cubic Cu (Fm-3m, No. 225), unsupported (111) film with a thickness of 3.1 nm, made, slab of 15 atomic layers, ordered H adlayer (9 atoms/nm²) on the top surface by PBEsol on rescaled r2SCAN geometries => DOS at E_F per conductor atom 0.308 states/(eV atom)
cubic RhAl (Pm-3m, No. 221), randomly distributed C interstitials, 11.8 for every 100 atomic sites of the perfect crystal by r2SCAN on PBEsol geometries (remark: a cell changed shape, which a film might not allow; not fully relaxed) => electronic density of states at the Fermi energy, N(E_F) 0.32 states/(eV atom)
cubic Mo (Im-3m, No. 229), unsupported (111) film with a thickness of 1.18 nm, made, 13-layer slab by PBEsol on rescaled r2SCAN geometries => electronic density of states at the Fermi energy, N(E_F) 0.657 states/(eV atom)
cubic PtAl (P213, No. 198), unsupported (110) film with a thickness of 1.03 nm, made, 18 atomic planes, both surfaces truncated at the Al plane 0.65 Å above the next Al/Pt plane by PBEsol + non-self-consistent spin-orbit coupling on rescaled r2SCAN geometries => electronic density of states at the Fermi energy, N(E_F) 0.345 states/(eV atom)
cubic Al2Ca (Fd-3m, No. 227), Ca randomly substituted for Al, Al-site fraction 9%, overall site fraction 5.9/100 by DFT-PBEsol => electronic density of states at the Fermi energy, N(E_F) 0.50 states/(eV atom)
tetragonal CuAl2 (I4/mcm, No. 140), unsupported (110) film with a thickness of 3.96 nm, made, 37-layer slab, Al-terminated on both sides, outermost Al–Al interlayer spacing 1.35 Å before relaxation by PBEsol on rescaled r2SCAN geometries => electronic density of states at the Fermi energy, N(E_F) 0.352 states/(eV atom)
cubic W (Im-3m, No. 229), freestanding [110]-oriented nanowire, 0.8 nm in diameter,, periodic cell containing 14 atoms by DFT-r2SCAN (remark: magnetic here, unlike the bulk, perhaps spuriously; functionals differ widely on its moments; another spin state competes) => electronic density of states at the Fermi energy, N(E_F) 0.828 states/(eV atom)
tetragonal Ru2Al3 (I4/mmm, No. 139), disorder due to antisite defects, degree of long-range order η = 0.50, 1 for perfect order, 0 for a random alloy by DFT-PBEsol (remark: run without spin, though such a defect may be magnetic; a cell changed shape, which a film might not allow) => electronic density of states at the Fermi energy, N(E_F) 0.50 states/(eV atom), per-atom energy increase over the pristine crystal 0.268 eV per atom